crystal & space group & system & method & average volume per atom [Å³ per atom] \\
\hline
In$_{2}$Au$_{2}$Sb & P$\bar{3}$m1, no. 164 & +2% biaxial strain in the (0001) plane & vdW-DF3-opt1 & 24.1 \\